{"compound": "LaTaO4", "space_group": "P2/c, No. 13", "method": "DFT (r2SCAN)", "shear modulus [GPa]": 59, "Young's modulus [GPa]": 155}
{"compound": "KCdBr3", "space_group": "R-3, No. 148", "method": "DFT (r2SCAN)", "formation energy [eV per atom]": -1.42}
{"compound": "CoNiP6", "space_group": "C2/m, No. 12", "system": "spin-orbit: if heavy", "method": "anisotropic Eliashberg theory in r2SCAN", "superconducting temperature by anisotropic Eliashberg theory in r2SCAN, with any correction for spin-orbit coupling [K]": 3.2}
{"compound": "TiV7", "space_group": "Im-3m, No. 229", "method": "DFT (r2SCAN)", "computed band gap [eV]": 0.00}